Computed values

According to DFT-r2SCAN, a (001)-oriented tetragonal Mg5Pt11Ge2 surface (space group No. 123) (alternate slab termination) has a surface energy γ of 1.40 J/m².
At the r2SCAN+rVV10 level, NaPaO3 (space group P4/nmm) shows a theoretical density of 8.16 g/cm^3, a formation energy ΔE_cp relative to the most competing phases of 72 meV/atom and an E_coh of 6.59 eV atom⁻¹.
According to DFT-r2SCAN, interstitial He in CaHf7S12 (space group C2/m) has a binding energy E_b of one inserted He atom of -0.26 eV, a partial atomic volume of a single added He atom of 5.0 Å³ and a net spin moment change of the simulation cell after inserting one helium atom of 0.00 μB.
At the DFT-r2SCAN level, hexagonal RbSc15O4 (space group No. 187) shows a theoretical density of 3.30 g/cm^3, a formation energy ΔE_cp relative to the most competing phases of 76 meV/atom, an E_coh of 4.84 eV atom⁻¹ and a DOS at E_F of 0.47 per eV per atom.
According to DFT-r2SCAN, tetragonal ZrMnSi (space group No. 129) has a heat of formation of -0.72 eV atom⁻¹.
At the DFT-r2SCAN level, a (10-14)-oriented hexagonal MgTiS2 surface (space group No. 194) shows a VBM depth below vacuum of 3.36 eV.
At the a calculation of Ce³⁺'s light (r2SCAN+U ΔSCF and a learned potential's force constants) level, BaGd4Si3O13 (space group P63) (site: Gd1) shows a linewidth of each of the two Ce(III) emission sub-bands at room temperature of 186 meV.
According to DFT-r2SCAN, the (113) surface of Mg3B2N4 (space group C222) (remark: may be polar) has a surface energy γ of 1.00 J/m².